{"compound": "In2Ga3AlSb3As3", "space_group": "Cm, no. 8", "method": "PW91", "remark": "doubtful: it includes the strain energy of another functional's geometry", "ΔH_mix relative to In2Ga3AlAs6 (Cm) and In2Ga3AlSb6 (Cm) [meV/atom]": 20.32}